Computed values

Task: estimate the GGA-PBEsol result for LaMnSi (P4/nmm).
Answer: average volume per atom 19.7 Å^3/atom

Task: estimate the r2SCAN meta-GGA result for BaGdGe₂Zn₂ (P6₃/mmc).
Answer: average volume per atom 24.0 Å^3/atom